Calculations on GaEt3 adsorbed on bare GaAs(110) (coverage 0.74 per nm², reacted: split into GaC4H10 (on As) and C2H5 (on Ga), 1 Ga-C bond opened) with rev-vdW-DF2//r2SCAN+rVV10 (remark: the same calculation in r2SCAN+rVV10 missed its lab check; other products may be lower) yield a ΔE_ads, reactive, from the gas phase (exothermic < 0) of -1.45 eV.
With RPBE ΔSCF on r2SCAN+rVV10 geometries, we obtain for a surface Ti atom (bonded to 5 N, and to C of the adsorbate; 0.1 Å above the adsorbate-free surface's top heavy atom) beside the adsorbed product of the step AlMe3 → AlMe2* + Me* on clean TiN(100) (surface coverage 0.86 nm⁻²) (remark: its lab check passed, but had no case like this; the program warned about the relaxation's electronic state; its calibration, in a metal, may not carry over; the product may have lower forms) a Ti 2p3/2 binding energy (referenced to the Fermi level, calibrated to one measured line) of 455.03 eV.
Calculations on out-diffusion of nitrogen at the (100) face of rhodium (N_sub → N_ads between lowest-energy sites, starting depth ≤ 2.15 Å, weakest-bound of 3 adatoms per cell (5.2 nm⁻²), the rest coadsorbed) with r2SCAN+rVV10 on rescaled rev-vdW-DF2 geometries (remark: not checked against measurements) yield an overall activation barrier Ea (not ZPE-corrected) of 0.12 eV.
Calculations on Ga_Cd-doped wurtzite CdS (P63mc, 6.25% of Cd sites, 1.2×10²¹ cm⁻³) (periodic dopant array, charge state q = 0, cell fixed to the undoped r2SCAN+rVV10 lattice, no SOC) with LAK on r2SCAN geometries (remark: not checked against measurements) yield a dopant-induced shift of the lowest CBM sublevel of -0.263 eV, a spectral weight carried by the lowest level arising from the conduction-band-edge splitting of 85 %, a doping-induced energy shift of the second level from the bottom of the split CB edge manifold of 0.781 eV and a spectral weight of the second-lowest level of the split conduction band edge of 13 %.
With HSE06 on r2SCAN+rVV10 geometries, we obtain for orthorhombic Pca2₁ Hf0.5Zr0.5O2 (uniform switching with polar-spacer interchange, (101) film, ε_biax = +3%, one quasirandom Hf16Zr16O64 cell) (remark: not checked against measurements; probably an upper bound; the band's highest image may be no saddle; may be too low, as this method's own top may lie elsewhere; another path to the same state is lower) a polarization reversal barrier of 19.4 meV per formula unit.
Calculations on CH3OH* → CH3O* + H* on Ir(111) with 1.9 hfac ligands per nm² preadsorbed (1.61 nm² cell, hfac: hexafluoroacetylacetonate) with RPBE//rev-vdW-DF2 (remark: the barrier may be too high, as the path starts above the reactants' lowest state; any barrier to entering the layer is left out) yield a transition-state energy referenced to the vapour-phase reactant of 1.47 eV.
With r2SCAN, we obtain for silver incorporated on the zinc sublattice neighboring interstitial lithium (Ag_Zn–Li_i) in B4 zinc oxide (ground-state configuration in each charge state) (remark: not checked against measurements) an ε(0/+1) − Ev of 0.06 eV, a pressure dependence of the (+1/0) level above EV, d(ET − EV)/dP of -4 meV/GPa and a pressure coefficient of EC − ε(+1/0) of 14 meV/GPa.
With HSE06, we obtain for Rh on Mo's site in 2H-MoSe2 (P63/mmc) (remark: a charge may not be stable; a further charge may be stable) a lower limit of the stable charge states of -1 e.
Calculations on CoSi2 (fluorite, C1), Σ11 (113)[1-10] symmetric tilt GB, Ti on Co site (Γ = 1/0.94 atoms/nm²) with r2SCAN (remark: not checked against measurements; the solute relaxes over 1 Å off that site) yield a segregation energy from its most stable form, off the lattice sites beside an empty Co site, in bulk CoSi2 (negative if bound) (most stable site) of -1.21 eV.
Calculations on tantalum incorporated on the hafnium sublattice neighboring yttrium incorporated on the hafnium sublattice (Ta_Hf–Y_Hf) in HfZrO4 (HZO) (Pc, No. 7) (polar orthorhombic phase, Hf and Zr in alternate (001) planes, charge +1, spin 1/2, about C1 symmetry, nucleus: Y with 7 O at 2.15 to 2.42 Å, part of the defect, 4.64 Å from the atom with the most spin) with DD-PBE0 on HSE06 geometries (remark: a lower, rearranged state exists; the isotropic part lacks core polarization) yield an isotropic hyperfine constant a of yttrium-89 of -2.83 MHz and an A_dip(⁸⁹Y) (A∥ = A_iso + 2A_dip) of -1.66 MHz.
With r2SCAN with HSE06 band edges, we obtain for interstitial arsenic (As_i) in zircon (ZrSiO4) (best-case growth conditions for incorporation, μ_As = 0 eV with the elemental standard state as zero) (remark: a lower state may be missing; an unsure finite-size correction; the guest may have taken a host atom's site; not checked against measurements) a charge-state +3 formation energy (EF at the VB maximum) of -2.94 eV and a defect formation energy at mid-gap of 6.74 eV.
With ωB97M-V/SMD//B3LYP-D4, we obtain for the Hf–O scission reaction between HF and a water-solvated hafnium silicate cluster (HfF3-OSi(OH)3) (3 additional explicit H₂O, etchant at 1 mol L⁻¹, path starting with binding of the new group at the metal center) (remark: this method missed its lab check; the metal has fewer neighbors than in many solids, so may react far more easily than its film; the metal may hold too few waters; ωB97M-V's barriers on metals are below measured ones; forms with a further bridge, which can be much lower, were left out) a contribution of the gas-phase electronic energy to Δ‡G at T = 25 °C of 83.8 kJ mol⁻¹, a contribution of implicit solvation to the free energy of activation at 25 °C of -52.8 kJ mol⁻¹, a ZPE correction to the activation free energy at 25 °C of 0.2 kJ mol⁻¹, a thermal enthalpy contribution to the Gibbs free energy of activation at 25 °C of 0.5 kJ mol⁻¹ and an entropic component of the activation free energy (−TΔS, 25 °C) of -0.6 kJ mol⁻¹.
Calculations on interstitial tungsten (W_i) in baddeleyite (zirconia) with DD-RSH-CAM (remark: a lower state may be missing; a further charge may be stable; this method missed its lab check) yield a lower limit of the stable charge states of -2 e.
Calculations on Mo-site-doped 2H-MoSe2 (P63/mmc) with an atomic ratio Tc/(Mo + Tc) of 4.17% (6.7×10²⁰ cm⁻³) (layered bulk, q = 0 dopants in a periodic supercell, cell fixed at the host r2SCAN+rVV10 lattice, dopant site mm2, spin-orbit coupling not included) with TASK on r2SCAN+rVV10 geometries (remark: not checked against measurements; another form is close in energy, and other methods may prefer it) yield a total moment μ_tot per dopant of 1 μB, a μ(Tc) of 0.58 μB and a local magnetic moment on the neighbors of Tc of 0.02 μB.
With PBE0-D3(BJ)/SMD//B3LYP-D4, we obtain for hydrolytic cleavage of the gallium–nitrogen bond of the GaN model compound Ga(OH)F(H2O)-NHGa(OH)2(H2O) by H3O⁺ in aqueous acid (extra explicit H2O: 3, etchant: 1 mol/L, reaction type: hydrolysis) (remark: this method missed its lab check; the metal has fewer neighbors than in many solids, so may react far more easily than its film; the metal may hold too few waters; ωB97M-V's barriers on metals are below measured ones; forms with a further bridge, which can be much lower, were left out) a ΔG‡ at 25 °C (maximum rise in G from the reactants or any prior minimum) of 61.0 kJ mol⁻¹ and a log10 of the pseudo-first-order Eyring rate constant per bond in s⁻¹ at 25 °C and 1 mol/L etchant of 2.1.
With r2SCAN+rVV10, we obtain for the band of the symmetric C-H stretch of CH3 bonded to Si (3 modes per cell) at the reacting site after the step O-H* + SiMe3(NMe2) → O-SiMe3* + HNMe2 on amorphous InGaZnO4 with a surface OH density of 6.9 nm⁻² (A_cell = 1.2 nm²) (remark: such values missed their lab check in r2SCAN+rVV10; one small patch, and a learned potential made the glass; the product may have lower forms) an intensity-weighted average harmonic wavenumber of 2991 cm⁻¹, an anharmonic vibrational frequency in the Morse approximation of 2863 cm⁻¹ and a harmonic frequency ω of the deuterated analog (D for H) of 2151 cm⁻¹.
Calculations on F⁻-mediated splitting of SiF3-OSi(OH)3 (SiO2 model cluster) at its Si–O bond under aqueous conditions (no extra explicit H2O, [etchant] = 1 M, associative mechanism) with LC-ωPBE-D3(BJ)/SMD//B3LYP-D4 (remark: this method missed its lab check; no saddle was found, so a constrained structure stands in for it; in ωB97M-V/SMD it lies below a neighboring minimum, so is no barrier from that side; with so few waters the separated reactants lie too high, so the etchant seems too reactive) yield a ΔG_TS2 relative to the free reactants (Si-O breaking, T = 25 °C) of 38.4 kJ mol⁻¹.
With HSE06, we obtain for chlorine incorporated on the oxygen sublattice neighboring yttrium incorporated on the aluminum sublattice (Cl_O–Y_Al) in corundum (alumina) (ground-state configuration in each charge state) (remark: the supercell may bias an open shell's anisotropy; not checked against measurements) a Fermi level above EV at which the stable charge state changes between +2 and +1, for a hydrostatic volume change of -1.5% of 0.247 eV, a Fermi level above EV at which the stable charge state changes between +2 and +1, for a hydrostatic volume change of +1.5% of 0.325 eV, a CTL (+2/+1) referenced to the valence band edge, -2% in-plane biaxial strain on (001) of 0.276 eV, a CTL (+2/+1) referenced to the valence band edge, +2% in-plane biaxial strain on (001) of 0.167 eV, an ε(+2/+1) − E_VBM for the lowest-energy orientation under [100] uniaxial stress at -1% strain of 0.304 eV and an ε(+2/+1) − E_VBM for the lowest-energy orientation under [100] uniaxial stress at +1% strain of 0.254 eV.
With harmonic transition-state theory on rev-vdW-DF2, we obtain for the reaction Ti(CH3CH(CH2)CH3)CpCl2* → TiCpCl2* + CH3CH(CH2)CH3* on Al-terminated Al3Ti(110) (remark: this method missed its lab check on barriers; an adsorbate's ring lies on the surface, and has nearly left its metal; the saddle is mainly another motion than the bond's breaking) a log10(kf/s⁻¹) at 200 °C of 5.7, a log10(kf/s⁻¹) at 300 °C of 7.0 and a log10(kf/s⁻¹) at 400 °C of 7.9.
With one-shot HSE06 on r2SCAN+rVV10 orbitals and geometries, we obtain for a free-standing (-111) slab of monoclinic (P21/c) Hf0.5Zr0.5O2 with 6 cation layers (Hf and Zr in alternate planes, with 2 H2O taken up on each face, doped with 1 Ti for Hf per 44 Å² cell, dopants in the outermost cation layer at the face with the higher vacuum level before doping) (remark: the same calculation in r2SCAN+rVV10 missed its lab check) an energy of Ti segregation from the film's central layers (negative if exothermic) of -0.148 eV per Ti.
With PBEsol on HSE06 geometries, we obtain for interstitial cobalt (Co_i) in zinc blende SiGe (an ordered alloy, charge 0, spin 3/2, about Td symmetry, nucleus: Ge with 4 Si at 2.40 Å, 4.81 Å from the atom with the most spin, mean of 4 alike) (remark: not a gapped ground state in this method) an atomic spin population (Voronoi partitioning) of 0.002 electrons.
With r2SCAN+rVV10, we obtain for the band of the umbrella of CH3 bonded to C (4 modes per cell) at the reacting site after the step SiH3(NiPr2) → SiH3* + NiPr2* on clean Ru(0001) (A_cell = 1.0 nm²) (remark: such values missed their lab check in r2SCAN+rVV10; the product may have lower forms) a harmonic vibrational frequency of the band's lowest mode of 1364 cm⁻¹ and a position of the band's highest-lying mode in the harmonic approximation of 1394 cm⁻¹.
With B3LYP-D4/C-PCM with no outer waters, we obtain for [Cr(C2H4NO2)(OH)(H2O)3]+ in aqueous media (octahedral, quartet, ligand bound by 1 amine N and 1 carboxyl O; ligand, in any protonation state: glycinate) a Cr–O coordination distance for the bound carboxyl group of 1.986 angstrom, a Cr–N(amine) distance of 2.061 angstrom, a Cr–O(hydroxide) bond distance of 1.881 angstrom, a shortest bond distance between chromium and an aqua ligand of 2.037 angstrom and a longest Cr–water bond distance of 2.066 angstrom.
With HSE06, we obtain for Fe-on-Ga substitutional defect near the amorphous Al2O3/amorphous InGa3Zn2O8 heterointerface (distance to interface 1 = 0.4 Å, in a-InGa3Zn2O8, O coordination number 4) (remark: one site in one model; includes a wider rearrangement of the stack; not converged with the cell's size; an unsure charge correction) an effective Hubbard correlation energy U of the defect at charge +2 of 0.28 eV, an effective Hubbard correlation energy U of the defect at charge +1 of 0.84 eV and an effective Hubbard correlation energy U of the defect at charge 0 of 1.35 eV.